formula & symmetry & system & method & remark & result \\
\hline
N occupying the oxygen site in amorphous 1:2:1 In-Ga-Zn oxide & - & O position with an original first shell of Ga at 1.85 Å, Zn at 1.94 Å and In at 2.27 Å, E$_{C}$ − E$_{F}$ = 0, w.r.t. ½N$_{2}$ and ½O$_{2}$ & HSE & a learned potential made the glass; not checked against measurements, and a related check on crystals missed; one site in one model & formation energy (charge +1) 5.93 eV; formation energy (charge -1) 3.79 eV \\
the reaction star-C4* → CCC* + C* on Si-terminated TaSi2(10-12) & - & star-C4: three bare carbon atoms around a fourth & r2SCAN+rVV10//rev-vdW-DF2 & the same calculation in rev-vdW-DF2 missed its lab check; the surface itself rearranges & activation barrier from the adsorbed reactant 0.98 eV \\
N2H4 adsorbed on Mo(110) & - & - & detailed balance with unit sticking on RPBE//rev-vdW-DF2 & the same calculation in rev-vdW-DF2 missed its lab check on binding energies & log10 of the desorption rate constant in s⁻¹ (200 °C) 8.2; log10 of the desorption rate constant in s⁻¹ (300 °C) 9.7; log10 of the desorption rate constant in s⁻¹ (400 °C) 10.7 \\
(2×1)-reconstructed Si(100) surface with each dimer atom capped by a single Cl & - & etch step (*Si)2SnCl2 → the surface without it + SnCl2(g) (SnCl2 leaving; once the site has reacted with 1 Cl2; Sn in place of the reacting Si atom), 1.18 nm² surface cell & rev-vdW-DF2//r2SCAN+rVV10 & r2SCAN+rVV10 missed its lab check on desorption; includes the strain of a crowded layer & reaction energy (to the separated products) 0.57 eV \\
a-SiO$_{2}$ (4.1 OH/nm²) & - & reaction O-H* + Ru(EtCp)2 → O-Ru(EtCp)* + EtCpH (Ru(EtCp)2 = bis(ethylcyclopentadienyl)ruthenium) at a full inhibitor layer of butyl(dimethylamino)dimethylsilane (bound by SiMe2(nBu)(NMe2) + H* → SiC6H15* + C2H7N; 2.1 per nm²), surface cell area 1.45 nm², p = 10 Pa & transition-state theory on optB88-vdW//r2SCAN+rVV10 & not checked against measurements; an unconfirmed saddle; one patch of a glass that a learned potential made; the separated products may be too high; the slab has a lower form; with estimated vibrations & log10 of the net rate per site in s⁻¹, ignoring competing reactions (150 °C) -22.4; log10 of the net rate per site in s⁻¹, ignoring competing reactions (250 °C) -18.5; log10 of the net rate per site in s⁻¹, ignoring competing reactions (350 °C) -16.0 \\
amorphous Ta2O5 with 4.7 OH per nm² & - & reaction [C6H6N]* + HfCl4 → Cl* + [C6H6N]HfCl3 at a full inhibitor layer of aniline (bound by aniline + OH* → C6H6N* + H2O; 3.9 per nm²), less one molecule per cell,, 1.27 nm² cell, gas at 10 Pa & transition-state theory on rev-vdW-DF2//r2SCAN+rVV10 & not checked against measurements; in the adsorbed product the ligand only bridges to the surface; no saddle was found; one patch of a glass that a learned potential made; the product can fall back, so it assumes a further step that takes 1 s; the products lie above the transition state; the slab has a lower form; with estimated vibrations & log10 of the net rate per site in s⁻¹, ignoring competing reactions (150 °C) -2.3; log10 of the net rate per site in s⁻¹, ignoring competing reactions (250 °C) -0.8; log10 of the net rate per site in s⁻¹, ignoring competing reactions (350 °C) 0.1 \\
GeAsSe & Pnna & Si on Se's site & DD-RSH-CAM & - & transition level above valence band (+2/0) 0.65 eV; transition level below conduction band (+2/0) 1.83 eV; transition level above valence band (0/-2) 1.86 eV; transition level below conduction band (0/-2) 0.62 eV \\
titanium mononitride (TiN) & Fm$\bar{3}$m & randomly distributed Ti vacancies, 12% of Ti sites, equivalent to 5.8 per 100 total lattice sites & GGA-PBEsol & - & typical distance from Ti to the nearest Ti 2.88 Å; typical distance from Ti to the nearest N 2.02 Å; typical distance from N to the nearest N 2.88 Å \\
gaseous Cr(CO)2 & - & name: dicarbonylchromium & ωB97M-V//ωB97X-D3(BJ) & not checked against measurements; spin-contaminated; lacks the spin-orbit correction & vertical electron affinity 0.66 eV \\
the reaction Al(CH3CH(CH2)CH3)2(CH2CHCH2)* → Al(CH3CH(CH2)CH3)(CH2CHCH2)* + CH3CH(CH2)CH3* on Al/Co-terminated CoAl(110) & - & - & r2SCAN+rVV10//rev-vdW-DF2 & this method puts whole depositions too far uphill; a bond is so stretched that an adsorbate may be little more than its pieces; the program warned about an electronic state; the slab's lower magnetic state isn't used & reaction energy (each species adsorbed separately) -0.50 eV \\
InGaZnO$_{4}$ in a low-density amorphous state at 4.75 g/cm³ & - & In atom (neighbours O at 2.05, 2.06, 2.07 and 2.11 Å; nearest metal Ga at 2.89 Å; 2.97 Å from the defect) at an O vacancy (charge +2; the missing O was bonded to 2 In and 2 Zn; nearest metals Zn at 1.9 Å, Zn at 2.3 Å, In at 2.3 Å, In at 3.0 Å and Zn at 3.3 Å) & LAK ΔSCF on r2SCAN geometries & not checked against measurements; a learned potential made the glass; the structure isn't a minimum in HSE06; includes a lasting rearrangement of the glass; without the cell's charged background, about 0.2 eV higher per unit of positive charge & core-level In 3d binding-energy shift (relative to its element's mean in the defect-free film) 0.02 eV \\
bare, unpassivated (110) RuAl & - & C atom (bonded to 3 H and B, and to Ru of the surface; one of 2 alike) of intact adsorbed BMe3, θ = 1.00 nm⁻² & RPBE ΔSCF on r2SCAN+rVV10 geometries & its lab check passed, but had no case like this & core-level C 1s binding energy (from the Fermi level, calibrated to one measured line) 283.70 eV \\
gas-phase reaction Al(NMe2)2 → Al(NMe2) + NMe2 & - & - & CCSD(T)//PBE0-D3(BJ) & not checked against measurements & bond dissociation enthalpy at 298 K 197.1 kJ/mol \\
an isolated pair of neutral O and Au atoms & - & lowest electronic state found, relative to the separate atoms & scalar-relativistic ωB97M-V & not checked against measurements & interaction energy (0.5 Å apart) 963.1 eV; interaction energy (0.6 Å apart) 525.3 eV; interaction energy (0.7 Å apart) 295.3 eV; interaction energy (0.8 Å apart) 171.8 eV; interaction energy (0.9 Å apart) 102.1 eV; interaction energy (1 Å apart) 60.75 eV \\
a single Pd adatom at an A step (with a square microfacet) of Pd(111) & - & - & transition-state theory on PBEsol & the same calculation in r2SCAN+rVV10 missed its lab check on barriers & rate per path of hopping on the terrace (25 °C) 1.2e+10 s⁻¹; rate per path of hopping on the terrace (100 °C) 3.4e+10 s⁻¹ \\
the gas-phase abstraction Rh(Me-amd)(CO)2 + OH → Rh(CH3NC(CH2)NCH3)(CO)2 + H2O & - & Me-amd: N,N'-dimethylacetamidinate & ωB97M-V//ωB97X-D3(BJ) & - & Eckart tunneling factor at the highest transition state (100 °C) 1; Eckart tunneling factor at the highest transition state (200 °C) 1; Eckart tunneling factor at the highest transition state (300 °C) 1; Eckart tunneling factor at the highest transition state (400 °C) 1 \\
LaAg2Si2 & I4/mmm & r2SCAN structure & r2SCAN + Boltzmann transport with a constant mean free path & this method missed its lab check & ordinary weak-field Hall coefficient at 295 K (negative if electron-like) (field along a) 5.01 ×10⁻¹⁰ m³/C; ordinary weak-field Hall coefficient at 295 K (negative if electron-like) (field along c) 1.98 ×10⁻¹⁰ m³/C; ordinary weak-field Hall coefficient at 295 K (negative if electron-like) (averaged over directions) 4.00 ×10⁻¹⁰ m³/C \\
(110) face of rutile SnO$_{2}$ without adsorbates & - & reaction Sn* + 2 BBr3(g) → [2 B in Sn's place, with 2 Br adsorbed]* + SnBr4(g) at a top Sn atom (originally bonded to 5 O), 1.29 nm² surface cell & RPBE//r2SCAN+rVV10 & not checked against measurements; sensitive to the slab's thickness & reaction energy of the conversion -4.49 eV \\
interstitially incorporated Li in amorphous TiO$_{2}$ & - & Fermi energy at midgap & PBEsol on r2SCAN geometries & not checked against measurements; a learned potential made the glass & most stable charge state 1 e \\
Hf$_{0.5}$Zr$_{0.5}$O$_{2}$ (Pca2₁) & - & (001) film, -3% biaxial strain, Hf$_{16}$Zr$_{16}$O$_{64}$ SQS cell, homogeneous polarization switching via the tetragonal phase & r2SCAN+rVV10 & not checked against measurements & switching barrier 68.5 meV per formula unit; spontaneous polarization (half the charge switched along c) 63.9 μC/cm² \\
rock-salt HgTe & Fm-3m & r2SCAN structure & LAK + Boltzmann transport with a constant relaxation time & the same calculation in r2SCAN missed its lab check on Hall coefficients for a constant mean free path; without dispersion, so weakly bound layers or chains may lie too far apart; the lattice has imaginary phonons at 295 K in one or more functionals; the mean Hall coefficient's sign depends on the scattering that is assumed & ordinary weak-field Hall coefficient at 295 K (negative if electron-like) -2.56 ×10⁻¹⁰ m³/C \\
amorphous Si$_{3}$N$_{4}$ film surface with NH$_{2}$ and NH site densities of 4.3 and 4.3 nm⁻², respectively & - & WCl5 adsorbed, 1.16 nm² supercell & transition-state theory on r2SCAN+rVV10 & not checked against measurements; includes a surface proton's move; one patch of a glass that a learned potential made; the slab has a lower form & Arrhenius activation energy of molecular desorption (250 °C) 2.19 eV; log10 of the prefactor of molecular desorption in s⁻¹ (250 °C) 18.9; log10 of the rate constant of molecular desorption in s⁻¹ (150 °C) -7.3; log10 of the rate constant of molecular desorption in s⁻¹ (250 °C) -2.3; log10 of the rate constant of molecular desorption in s⁻¹ (350 °C) 1.1; log10 of the rate constant of molecular desorption in s⁻¹ (450 °C) 3.5 \\
uncovered (111) face of rhodium & - & surface Rh atom (bonded to 9 Rh, and to O of the adsorbate; 0.1 Å above the adsorbate-free surface's top heavy atom; one of 2 alike) beside intact adsorbed MoO2Cl2, θ = 1.01 nm⁻² & r2SCAN on r2SCAN+rVV10 geometries & at best metastable, as a reacted form is lower & Bader charge of Rh (ground state) 0.10 e; Bader charge of Rh (with the core hole, counting its charge) -0.03 e \\
wurtzite aluminum nitride & P6$_{3}$mc & O$_{\mathrm{N}}$, defect charge -1, O in a relaxed off-site position, scattering by free carriers excluded, 1e20 defects per cm³, mean over crystal directions & HSE06 (partly with r2SCAN force constants) + T-matrix and Boltzmann transport & the same calculation in r2SCAN missed its lab check on dopants that give free carriers; the defect's scattering is probably a little low & lattice thermal conductivity at 200 K 142 W/(m K); lattice thermal conductivity at 400 K 96.3 W/(m K); lattice thermal conductivity at 600 K 72.5 W/(m K) \\
Pca2_1 HfO$_{2}$:(Gd,Ge) with 12.5% Gd and 6.25% Ge on the cation sublattice and 3.12% charge-compensating V_O on the O sublattice & - & fully relaxed, one Hf$_{26}$Gd$_{4}$Ge$_{2}$O$_{62}$ special quasirandom structure (SQS), single-domain, x_1 along the long axis and x_3 along P, with P referenced to fluorite & r²SCAN & not checked against measurements & piezoelectric constant e33 -0.60 C/m²; piezoelectric constant e31 -0.47 C/m²; piezoelectric constant e32 -0.71 C/m²; piezoelectric constant e15 0.17 C/m²; piezoelectric constant e24 0.92 C/m² \\
gas-phase dissociative ionization e⁻ + In(tBu)3 → In(tBu)2 + tBu⁺ + 2 e⁻ & - & - & r2SCAN-D4//ωB97X-D3(BJ) & not checked against measurements & thermochemical threshold energy at 0 K 8.46 eV \\
Ag & Fm-3m & free-standing 0.98 nm diameter [111] nanowire, 31 atoms per repeat, 300 K, current along the wire, by projection on atomic spheres & r²SCAN & - & share of the ballistic conductance (on the undercoordinated atoms) 68.0 % \\
zinc-blende Si$_{0.5}$Ge$_{0.5}$ & - & nearest-neighbor V$_{\mathrm{Ge}}$–V$_{\mathrm{Si}}$ pair, an ordered alloy, charge -3, spin 1/2, about C1 symmetry, nucleus: Si with 3 Ge at 2.41 to 2.51 Å, 4.28 Å from the atom with the most spin & HSE & sensitive to the k-mesh; rough, as it's sensitive to the k-mesh; the isotropic part lacks core polarization & principal ²⁹Si hyperfine value (smallest in size) -69.1 MHz; principal ²⁹Si hyperfine value (middle in size) -69.5 MHz; principal ²⁹Si hyperfine value (largest in size) -86.3 MHz \\
the Σ3 (55-1)/(117)[1-10] asymmetric tilt grain boundary in diamond-cubic C & - & - & r²SCAN & the boundary was relaxed in a higher electronic state & radius of the largest interstitial hole, to the nearest nucleus 1.89 Å \\
amorphous ternary oxide containing indium and gallium in a mole ratio of 1 to 5 & - & O atom (bonded to 3 Ga at 1.86 to 2.10 Å), quenched sample no. 2, free of defects & LAK on r2SCAN geometries & such values missed their lab check; a learned potential made the glass & quadrupole coupling C_Q of ¹⁷O 5.18 MHz \\
gas-phase dissociative ionization e⁻ + MoO2EtCl → Mo(O)EtCl⁺ + O + 2 e⁻ & - & - & r2SCAN-D4//ωB97X-D3(BJ) & not checked against measurements & thermochemical threshold energy at 0 K 14.08 eV \\
amorphous Al2O3 with 7.2 OH per nm² & - & reaction OH* + pyrrole → NC4H4* + H2O, 1.11 nm² cell, gas at 10 Pa & transition-state theory on optB88-vdW//r2SCAN+rVV10 & not checked against measurements; one patch of a glass that a learned potential made; other bonds change too; the slab has a lower form & Arrhenius activation energy of desorption of the gaseous product (250 °C) 0.89 eV; log10 of the rate constant of desorption of the gaseous product in s⁻¹ (250 °C) 7.9 \\